cubic Pt-Ga-Al compound PtGaAl (F-43m); DFT-r2SCAN; cell volume per atom: 17.2 A^3/atom
orthorhombic aluminum thorium tantalum oxide (AlThTaO$_6$) (P2$_1$2$_1$2$_1$); DFT-HSE06; cell volume per atom: 12.0 A^3/atom
tetragonal ordered Cs$_{0.5}$Rb$_{0.5}$InTe$_2$ (P4/nbm); r²SCAN+rVV10; cell volume per atom: 37.4 A^3/atom
orthorhombic dysprosium nickel silicide (Dy$_6$Ni$_{16}$Si$_7$) (Pmm2); DFT-r2SCAN; cell volume per atom: 14.7 A^3/atom
orthorhombic Li-Ir-Pd-Zn compound LiIrPd$_3$Zn$_3$ (Cmme); DFT-r2SCAN; cell volume per atom: 13.5 A^3/atom
monoclinic Li$_{31}$MnO$_8$SeCl$_{15}$ (Cm); DFT-r2SCAN; cell volume per atom: 13.4 A^3/atom
monoclinic Pb$_{15}$Zr$_{16}$O$_{45}$(TeO$_3$) (C2); DFT-HSE06; cell volume per atom: 14.5 A^3/atom
hexagonal yttrium hafnium nitride (YHf$_3$N$_4$) (P6$_3$/mmc); DFT-r2SCAN; cell volume per atom: 12.2 A^3/atom
CoPt3As8 (R-3); DFT-r2SCAN; cell volume per atom: 17.4 A^3/atom
tetragonal beryllium hafnium telluride (BeHf$_8$Te$_4$) (I-42m); r²SCAN+rVV10; cell volume per atom: 23.6 A^3/atom
hexagonal scandium iron boride (ScFe$_4$B) (P6/mmm); DFT-r2SCAN; cell volume per atom: 12.3 A^3/atom
orthorhombic magnesium palladium antimonide (MgPd$_8$Sb$_2$) (Immm); DFT-r2SCAN; cell volume per atom: 16.6 A^3/atom
Tc2Pt7 (C2/m); DFT-r2SCAN; cell volume per atom: 15.0 A^3/atom
trigonal hafnium zirconium selenide (HfZr$_2$Se$_6$) (P-3m1); r²SCAN+D4; cell volume per atom: 25.9 A^3/atom
HfGaAlGe (I-4m2); DFT-r2SCAN; cell volume per atom: 16.9 A^3/atom
MnTi3O8 (P2); r²SCAN+U; cell volume per atom: 10.0 A^3/atom